Simulation summary

With HSE06, we obtain for a nanosheet of germanium carbide (two monolayers stacked with a 180° twist, carbon above germanium) an ionization potential (IP) of 5.33 eV. Calculations on FeNiB₂ [Amm2, No. 38] with PBE yield a density of electronic states g(E) within roughly 0.4 eV on either side of the Fermi level of 0.446 states/eV per atom, a DOS spin polarization near EF of -1.61 % and a max. atomic spin moment ms of 0.774 Bohr magnetons. Calculations on TiW₂VC₂ [Pm, No. 6] with PBEsol (remark: doubtful: it includes the strain energy of another functional's geometry) yield an E_form of -0.42 eV per atom. With PBE+D3(BJ), we obtain for a sheet of Cr2S2Se (remark: doubtful: the cells may be in different spin or electronic states, so their differences needn't come from the stated change) a unit-cell parameter a of 3.527 Å and a mean nearest-neighbor separation of 2.290 Å. Calculations on Ti4AlInN2 [P-6m2] (1 + 1 superlattice) with PBEsol yield an average volume per atom of 13.5 Å³/atom. Calculations on ZrSnS3Te [P1] (1 + 1 superlattice) with PET-OMAD-S (machine-learned potential) yield an E_form of -0.60 eV per atom. With GW (G0W0 from PBE), we obtain for Sn2SiGeC4 [P3m1] (1 + 1 superlattice) a calculated E_gap of 1.77 eV. With MACE-MPA-0 (machine-learned potential), we obtain for CoNiGe₄ [R3̄m, No. 166] a c44 of 43.81 GPa, a max. Γ phonon freq. (computed cell) of 211.9 1/cm, a Poisson's ratio (Voigt–Reuss–Hill average) of 0.352, a speed of sound (longitudinal, polycrystalline) of 4.953 km s⁻¹, an aggregate shear-wave velocity VS of 2.370 km s⁻¹ and a Debye temperature from elastic wave velocities of 318.0 K. Calculations on In₄AlGaN₆ [Pm, No. 6] ((1,1) superlattice) with GFN1-xTB (tight binding) yield a K0 of 83 GPa. In experiments on LaAlO3 (R-3c), the band gap is 5.6 eV (perovskite). Calculations on rhombohedral LAO [R3̄c, No. 167] with r²SCAN yield a calculated E_gap of 4.57 eV. With r2SCAN+D3(BJ), we obtain for a nanosheet of Sb₂Se₂Te (two monolayers stacked with a 180° twist, selenium above tellurium) a conduction band minimum below the vacuum level of 4.59 eV. With PBE, we obtain for Ag5CuInSn [Pm] (2 + 2 superlattice) an average nearest-neighbor distance around Sn (CN = 12) of 2.979 Å and an average nearest-neighbor distance around In (CN = 12) of 2.969 Å.